At the HSE06+SOC level, electron carriers in tetragonal La₂Cu₂O₂SeS (#99) shows a S (900 K, doping 1e+18 cm⁻³) of -642 uV/K, a S (900 K, doping 1e+19 cm⁻³) of -445 uV/K, a S (900 K, doping 1e+20 cm⁻³) of -255 uV/K and a S (900 K, doping 1e+21 cm⁻³) of -119 uV/K.